Calculated properties

α-cristobalite SiO2(101) slab with 4.9 surface NH2 sites per nm², reaction N-H* + BCl3 → N-BCl2* + HCl (first ligand exchange), cell area 1.63 nm² by rev-vdW-DF2//r2SCAN+rVV10 (remark: not checked against measurements; the surface is metastable, as it has a lower form) => adsorption energy before reaction (negative if bound) -1.54 eV, reaction energy (from the separated reactants to the separated products) -0.54 eV, reaction energy (from the separated reactants to the separated products, at the best site found) -0.64 eV, reaction energy (from the separated reactants to the adsorbed products, before desorption) -1.08 eV, desorption energy of the gaseous product 0.54 eV